Calculated properties

Task: estimate the DD-r²SCANH result for C6H9N3S2 (P21, monoclinic) (ε_biax = -3% in the (001) plane).
Answer: calculated minimum direct band gap 3.866 eV

Task: estimate the PET-MAD-S 1.6+D3(BJ) (machine-learned potential) result for CsInZnF6 (P312).
Answer: Voigt–Reuss–Hill shear modulus 12.45 GPa, aggregate Young's modulus Y (VRH) 33.52 GPa, elastic stiffness constant C11 67.77 GPa, elastic stiffness constant C12 40.53 GPa, elastic stiffness constant C13 22.78 GPa and elastic stiffness constant C33 39.87 GPa

Task: estimate the DFT-r2SCAN result for AgAsF4 (P4/mmm).
Answer: E_onset (α = 10 μm⁻¹) 4.074 eV, R(589 nm) 11.40 %, refractive index n (λ = 589 nm) 2.020, optical constant k at λ = 589 nm 0.003, refractive index n (λ = 193 nm) 1.568 and optical constant k at λ = 193 nm 1.149

Q: What does HSE06+D3 give for CCl3F3Ge (C2/m, monoclinic)?
A: The calculated minimum direct band gap is 6.468 eV.

Task: estimate the PET-OMat-S (machine-learned potential) result for GdAu2Mg (Fm-3m, cubic).
Answer: V/N 21.4 Å³/atom

Task: estimate the DFT (LDA) result for MoPt3 (Pm-3m, cubic) (ε_biax = -0.75% in the (001) plane).
Answer: net spin moment 0.00 μ_B/atom

Q: What does DFT-PBEsol give for BeZn3S3Se (Cm)?
A: The harmonic average of the effective mass of holes over crystal directions is 0.462 m_0, the Voigt–Reuss–Hill shear modulus is 36.54 GPa, the aggregate Young's modulus Y (VRH) is 94.78 GPa, the Hill-averaged Poisson ratio is 0.297 and the polycrystalline P-wave velocity is 5.469 km/s.

Q: What does DFT-PBEsol give for LaMg5Ga2 (Immm)?
A: The V/N is 22.6 Å³/atom.